Q: What does rev-vdW-DF2//r2SCAN+rVV10 give for the etch step F2(g) → F (on a further Si and a further Si) + F (on a further Si), with the surface's Si-Si parted (the first reaction of F2 near the Ge-Si back bond of (*Si)GeF3; once the site has reacted with 2 F2; Ge in place of the reacting Si atom) on Si(100)-(2×1), with one F on each dimer atom (1.18 nm² cell) (remark: not checked against measurements)?
A: The ΔE_ads before reaction (negative if bound) is -0.10 eV and the reaction energy from the separated reactants to the product is -5.42 eV.

Task: estimate the r2SCAN+rVV10 result for the reaction O-Hf(OMe)3* + H → O-Hf(OMe)2* + MeOH (ligand's removal by a hydrogen atom; following O-H* + Hf(OMe)4 → O-Hf(OMe)3* + MeOH; the grafted Hf is bonded to one O and one OH of the surface) on α-cristobalite SiO2(101) terminated by 4.9 non-geminal single silanol groups per nm² (1.63 nm² cell) (remark: not checked against measurements).
Answer: adsorption energy of the reactant before it reacts (negative values mean binding) -0.16 eV, ΔE_rxn from the separated reactants to the separated products 0.80 eV, energy of the adsorbed products relative to the separated reactants, before desorption 0.02 eV and energy required to desorb the gaseous product 0.78 eV

Task: estimate the r2SCAN+rVV10 result for the reaction SiH2Cl2(g) → SiHCl2* + H* (dissociative adsorption) at the two atoms of one dimer (bare Ge and bare Ge) on clean Si(001)-2×1 (2.36 nm² cell) (remark: not checked against measurements).
Answer: adsorption energy of the reactant before it reacts (negative values mean binding) -0.46 eV and reaction energy relative to the separated reactants -1.74 eV

Task: estimate the ωB97M-V//r2SCAN+rVV10 result for the ligand transfer O* + NbF5 → O-NbF4* + F*, which hands F to a top Al atom (originally bonded to 3 O) on α-Al2O3 (0001), clean surface (1.37 nm² cell) (remark: not checked against measurements).
Answer: ΔE_ads before reaction (negative if bound) -4.40 eV and reaction energy from the separated reactants to the product -4.44 eV